A Ga atom (bonded to 4 O; 3.92 Å from the defect) at an O vacancy (charge 0; the missing O was bonded to 1 Ga and 2 Zn; nearest metals Zn at 1.5 Å, Ga at 1.7 Å, Zn at 1.9 Å, Zn at 3.2 Å and Zn at 3.5 Å) in amorphous InGaZnO4 (cooled at 3 K/ps) was studied in r²SCAN (remark: such values missed their lab check; a learned potential made the glass), where its quadrupole interaction constant C_Q of the ⁷¹Ga nucleus equals -14.1 MHz and its EFG asymmetry parameter η equals 0.29.

The etch step (*O)2SiF2 + CHF3(g) → (*O)SiF3 + *OCHF2 (CHF3 breaking the Si-O back bond) on α-quartz SiO2(0001) with a silanol number of 9.7 OH/nm² (all geminal) (1.44 nm² surface cell) was studied in HSE06-D3(BJ)//r²SCAN+rVV10 with a CCSD(T) cluster correction (remark: r2SCAN+rVV10 missed its lab check on barriers), where its barrier height ΔE‡ above the adsorbed pre-reaction complex equals 3.27 eV, its transition-state energy relative to the separated reactants equals 2.98 eV and its activation energy of the reverse reaction equals 1.36 eV.